Computed values

| compound | space group | system | method | remark | result |
|---|---|---|---|---|---|
| the first transition state in the aqueous cleavage of the Ge-O bond of GeCl3-OGeH3 (a cluster model of GeO2) by acid hydrolysis with H3O⁺ | - | 3 further explicit waters, etchant at 1 mol/L, associative path; at this point: Ge-O forms | B3LYP-D4/C-PCM | - | Ge–O_LG distance (LG: leaving group) 1.764 Å; modulus of the imaginary frequency ω_i 77 cm^-1; forming Ge–O bond distance 2.482 Å; forming bond–leaving group bond angle 81 ° |
| amorphous InGaZnO4 | - | Ga atom (neighbours O at 1.85, 1.85 and 1.87 Å; H at 1.59 Å; nearest metal Ga at 3.03 Å; 1.59 Å from the defect) at an O vacancy holding two H (charge 0; as two H on metals; the missing O was bonded to 1 In and 2 Ga; nearest metals Ga at 2.0 Å, Ga at 2.0 Å, In at 2.4 Å, Zn at 2.9 Å and Zn at 3.0 Å) | r2SCAN | such values missed their lab check; a learned potential made the glass | C_Q (e²qQ/h) of ⁷¹Ga -9.4 MHz; EFG tensor asymmetry 0.29 |
| the aqueous cleavage of the Si-N bond of Si(SiH3)(NH2)2-NHSiH3 (a cluster model of silicon-rich nitride) by water (helped by H3PO4) | - | 3 further explicit waters, etchant at 1 mol/L, associative path | r2SCAN-D4/SMD//B3LYP-D4 | this method missed its lab check; the change with temperature is unreliable; probably overstates the barrier, as another protonated group would leave first; ωB97M-V's Si-N barriers are far below those from measured etch rates | log10 of the per-bond transition state theory rate in s⁻¹ at 80 °C in 1 M etchant 5.8; log10 of the per-bond transition state theory rate in s⁻¹ at 160 °C in 1 M etchant 6.6 |
| Si0.5Ge0.5(100) with OH on each dimer's Si and H on its Ge, on alternate sides of the row, with adsorbed H2S | - | coverage 0.82 per nm², intact | r2SCAN+rVV10 | not checked against measurements; one random arrangement of the alloy | energy of adsorption, negative when adsorption is favorable -0.44 eV |
| the gas-phase dissociation BH3(CO)⁺ (rearranged) → BH2(CO) + H⁺ | - | - | ωB97M-V//ωB97X-D3(BJ) | not checked against measurements | dissociation energy at 0 K 6.20 eV |
| bare Mo(110) | - | Mo(CO)6 adsorbed on a full inhibitor layer of butanal (bound by butanal → C4H7O* + ½ H2; 5.9 per nm²), 1.54 nm² cell, gas at 10 Pa | transition-state theory on r2SCAN+rVV10 | not checked against measurements; with estimated vibrations | log10 θ_eq of the intact molecule at 250 °C, neglecting reactions -8.5 |
| free-standing (111) slab of monoclinic (P21/c) HfO2 with 5 cation layers | - | with 4 × (O added as a peroxide) on each face per 49 Å² cell | PBEsol on r2SCAN+rVV10 geometries | not checked against measurements | surface energy γ (mean of both faces, relative to the crystal and free O2 at 0 K) 1.90 J/m^2; total energy referenced to the bulk monoclinic (P21/c) crystal and isolated O2 molecules at T = 0 K 577.5 meV per cation; oxygen adsorption energy E_ads per adatom in the peroxo configuration, with respect to the clean film and O2 (exothermic if negative) 0.381 eV; abs. face-to-face vacuum-level offset 0.01 eV |
| NbCl5 on O-precovered Ru(0001) (quarter monolayer, hcp hollows, 2×2 periodicity) | - | coverage 0.99 per nm², intact | r2SCAN+rVV10 | - | surface deformation energy 0.29 eV; adsorbate strain energy (distortion/interaction analysis) 2.14 eV; interaction energy between the deformed adsorbate and the deformed surface -5.80 eV; nonlocal dispersion component of E_ads -0.92 eV; change in vibrational zero-point energy (ZPE) due to adsorption 0.02 eV; largest harmonic wavenumber of the adsorbed species 383 cm^-1 |
| Cu_3 cluster on α-cristobalite SiO2(101) with 4.9 Si-CH3 groups per nm² | - | lowest form found, unreacted with the surface | r2SCAN+rVV10 | this method missed its lab check | energy gain per atom on clustering of isolated adatoms (positive if clustering is favorable) 1.26 eV; ΔE for detaching one adatom to infinite separation on the surface 1.47 eV; energy per atom relative to the bulk metal 2.39 eV; mean adsorption energy per atom relative to free atoms (positive = exothermic) 1.74 eV |
| bare Cu(100) | - | ordered monolayer of the phosphonic acid C12H11O3P (R-PO(OH)2 → RPO3H* + ½ H2, R = biphenyl-4-yl), 4.51 molecules per nm², 2 per cell | rev-vdW-DF2 | this kind of calculation missed its lab check | coating thickness t (highest atom of the surface before coating to highest atom of the monolayer, H ignored) 11.4 Å |
| gaseous CoF2Cl | - | name: chlorodifluorocobalt | B2GP-PLYP-D3(BJ)//ωB97X-D3(BJ) | not checked against measurements; an electronic state is unsure | vertical electron affinity 3.80 eV |
| cubic Rh | #225 | free-standing (100) nanofilm (thickness 1.14 nm), 6 atomic layers, with 6.9 O atoms/nm² adsorbed in an ordered layer on the top face, 300 K, current along [001] | PBEsol on rescaled r2SCAN geometries | not checked against measurements | ballistic electrical conductance per unit width with a rigid -0.2 eV shift of the Fermi level 21.7 G₀/nm; ballistic electrical conductance per unit width with a rigid -0.1 eV shift of the Fermi level 21.4 G₀/nm; ballistic electrical conductance per unit width with a rigid +0.1 eV shift of the Fermi level 21.5 G₀/nm; ballistic electrical conductance per unit width with a rigid +0.2 eV shift of the Fermi level 22.3 G₀/nm |
| bare Si(100), with buckled dimers (p(2×2)) versus dried amorphous SiO2, with strained, exposed Si and 1.4 free OH per nm² | - | initial uptake of BCl3 with no inhibitor, precursor at 10 Pa | transition-state theory on optB88-vdW//r2SCAN+rVV10 (no better than guessing on published processes) | r2SCAN+rVV10 missed its lab check on sticking probabilities; first steps on ideal surfaces, not a film's selectivity; one patch of a glass that a learned potential made; the limits are for a further step that takes 1 s or no time; the slab has a lower form; this approach missed its lab check on selectivity; uptake on bare Si may be too high | lower bound on log10 of the ratio of the uptake rate on bare Si to that on dried SiO2 at 400 °C 1.4; lower bound on log10 of the ratio of the uptake rate on bare Si to that on dried SiO2 at 500 °C 0.0; lower bound on log10 of the ratio of the uptake rate on bare Si to that on dried SiO2 at 600 °C -1.4; upper bound on log₁₀[r_uptake(bare Si)/r_uptake(dried SiO2)] at T = 400 °C 3.6; upper bound on log₁₀[r_uptake(bare Si)/r_uptake(dried SiO2)] at T = 500 °C 5.4; upper bound on log₁₀[r_uptake(bare Si)/r_uptake(dried SiO2)] at T = 600 °C 6.6 |
| sapphire (Al2O3) | - | Al_{i} defect, charge -2, spin 1/2, about C3 symmetry, nucleus: Al with 3 O at 1.89 Å, part of the defect and with the most spin | DD-PBE0 on HSE06 geometries | the state is in doubt | e²qQ/h of ²⁷Al -31.8 MHz; site spin magnetisation (Voronoi-cell integration) 0.328 electrons |
| Pd at the Cu/TaN coincidence phase boundary, (111) plane of Cu against the Ta-terminated (0001) plane of WC-type TaN | - | substituting on the most compressed Cu site, one solute atom per 0.66 nm², matched at 4:3 surface cells, rotated by 30°, TaN strained by -0.6% and -0.6% | r2SCAN | not checked against measurements; an idealized interface, with no sites tried inside the TaN | solute binding energy relative to a substitutional site in bulk Cu, negative if bound 0.01 eV |
| 4H-SiC(0001), with one OH on each top Si atom | - | ordered monolayer of the silanetriol C8H20O3Si (O-H* + R-Si(OH)3 → O-Si(OH)2R* + H2O, R = octyl), 3.49 molecules per nm², 2 per cell | rev-vdW-DF2 | this kind of calculation missed its lab check; on the hexagonally stacked one of this polytype's two terraces; such tilts were far too large; the silanes aren't cross-linked | average tail tilt angle from the surface normal 40 ° |
| beta-N4Si3 | - | Hf_{Si} defect, neutral, averaged over directions | PBEsol (partly with r2SCAN force constants) + T-matrix and Boltzmann transport | the same calculation in r2SCAN missed its lab check; rough, as it's largely extrapolated to long waves; this method makes the pure crystal's conductivity far too high | lattice thermal conductivity (LTC) with 1 × 10^21 defects/cm^3 at T = 300 K 14.1 W/m·K |
| Ga atom inserted into amorphous SiO2 | - | charge 0, mean over cells' lowest sites | DD-PBE0 on r2SCAN geometries | not checked against measurements; a learned potential made the glass | insertion energy relative to an isolated Ga atom -0.03 eV |
| Ga(NMe2)3 adsorbed on hydroxylated wurtzite ZnO(10-10), with 3.0 terminal OH, 3.0 bridging OH and 3.0 H2O per nm² | - | coverage 0.75 per nm², reacted: GaC6H19N3 (with H from the surface, on O) | r2SCAN+rVV10 | not checked against measurements; counts from the monomer, though the vapour can be largely dimers; other products may be lower | ΔE_ads, reactive, from the gas phase (exothermic < 0) -2.41 eV |
| amorphous In-Zn mixed oxide with a molar In-to-Zn ratio of 1:3 | - | Zn atom (with a share of the trapped electrons; neighbours O at 1.85, 1.89 and 2.04 Å; nearest metal Zn at 2.61 Å; 1.92 Å from the defect) at an O vacancy (charge 0; the missing O was bonded to 1 In and 3 Zn; nearest metals Zn at 1.7 Å, In at 1.9 Å, Zn at 1.9 Å, Zn at 2.2 Å and Zn at 3.0 Å) | r2SCAN | such values missed their lab check; a learned potential made the glass; it may ionize in a larger cell; the sign means little, as η is near 1 | QCC C_Q for Zn-67 38.4 MHz; EFG tensor asymmetry 0.98 |
| amorphous In-Zn mixed oxide with a molar In-to-Zn ratio of 1:1 | - | O atom (bonded to 2 In and 2 Zn; to 2 In and 3 Zn without the defect; 3.43 Å from the defect) at interstitial H (charge +1; as a hydroxyl; nearest metals Zn at 2.4 Å, Zn at 2.6 Å, In at 2.6 Å, In at 2.8 Å and In at 3.0 Å) | LAK on r2SCAN geometries | such values missed their lab check; a learned potential made the glass | ¹⁷O QCC (C_Q) -3.20 MHz |
| amorphous In2O3 (a-In2O3) | - | In atom (bonded to 5 O at 2.06 to 2.34 Å), defect-free, quenched sample 4 | LAK on r2SCAN geometries | such values missed their lab check, which had only other elements; a learned potential made the glass | ¹¹⁵In quadrupole coupling C_Q (eQV_zz/h) -193 MHz |
| zinc blende GaN with Gd on 8.33% of the cation sites | - | stress-free, one quasi-random Ga44Gd4N48 cell | LDA | not checked against measurements | total energy difference with respect to the wurtzite phase 20.1 meV per formula unit |
| SiH(NMe2)3 adsorbed on bare monoclinic ZrO2(-111) | - | coverage 0.75 per nm², intact | HSE06-D3//r2SCAN+rVV10 | not checked against measurements | energy of adsorption, negative when adsorption is favorable -2.12 eV |